According to r2SCAN+rVV10, KLiI2Br6 in P1 has an EFG tensor eigenvalue V$_{zz}$ for K of 0.99 ×10²¹ V/m², a (V$_{xx}$ − V$_{yy}$)/V$_{zz}$ at the K site of 0.72, an absolute value of eQV_zz/h at the potassium nucleus of 1.44 MHz, a highest K NQR frequency of 0.780 MHz, an EFG tensor eigenvalue V$_{zz}$ for Li of -0.09 ×10²¹ V/m² and a (V$_{xx}$ − V$_{yy}$)/V$_{zz}$ at the Li site of 0.41.